{"compound": "BaSrCaFeO6", "space_group": "F-43m", "system": "neutral Ba interstitial, 30-atom cell", "method": "DFT-r2SCAN", "density of states within about 0.4 eV of the Fermi level [states/eV per atom]": 0.200, "spin polarisation near the Fermi level [%]": -73.79, "net spin moment of the cell [μB]": 10, "largest spin moment on one atom [μB]": 2.382}
{"compound": "Al8Fe5", "space_group": "I-43m", "method": "SevenNet-0 (machine-learned potential)", "formation energy [eV per atom]": -0.34}
{"compound": "AuPd5", "space_group": "C2/m", "system": "(100)-oriented surface, 9.0 Å film", "method": "DFT-r2SCAN", "surface energy [J/m²]": 1.43}
{"compound": "Fe3O4", "space_group": "Cmcm", "method": "MGGAC", "remark": "not the ground state", "density of states within about 0.4 eV of the Fermi level [states/eV per atom]": 0.294, "spin polarisation near the Fermi level [%]": -99.79, "largest spin moment on one atom [μB]": 4.111, "measured": "Fe3O4 (Fd-3m): ordered moment = 3.82 μB (single crystal, for Fe, 298 K, A (tetrahedral) site, 1.2% Ti, room temperature uncertain)"}
{"compound": "AlCu5", "space_group": "P-62m", "system": "(10-10)-oriented surface, 7.6 Å film", "method": "PET-OMAD-S (machine-learned potential)", "surface energy [J/m²]": 1.85}
{"compound": "HgPoSe2", "space_group": "C2/m", "method": "HSEsol", "computed band gap [eV]": 0.85}
{"compound": "AgBiSTe", "space_group": "P4/nmm", "method": "MS1", "remark": "doubtful: it includes the strain energy of another functional's geometry", "formation energy [eV per atom]": -0.08}
{"compound": "CoPTe", "space_group": "Pca2_1", "system": "(010)-oriented surface, 11.6 Å film", "method": "GW (G0W0@PBE)", "computed smallest direct gap [eV]": 0.893}
{"compound": "zinc-blende SiGe", "space_group": "F-43m", "system": "Cu substituting for Si, 1 in 27", "method": "r2SCAN+rVV10", "remark": "doubtful", "substitution energy [eV]": 1.56}
{"compound": "Co3Si", "space_group": "P63/mmc", "system": "Ta substituting for Co, 1 in 18", "method": "AM05", "remark": "doubtful: it includes the strain energy of another functional's geometry", "substitution energy [eV]": 0.14}
{"compound": "kagome-staircase Ni3O8V2", "system": "fluorine substitutional on oxygen (F(O)) (site 2 of 3), 1 in 16", "method": "r2SCAN+rVV10", "remark": "doubtful: the run may have ended in a false, metastable or unconverged electronic or spin state", "net spin moment of the cell [μB]": 13}
{"compound": "CuRu3Ta2Ti2", "space_group": "R3m", "system": "(11-20)-oriented surface, 6.6 Å film", "method": "r2SCAN+D3(BJ)-ATM", "density of states within about 0.2 eV of the Fermi level [states/eV per atom]": 0.805}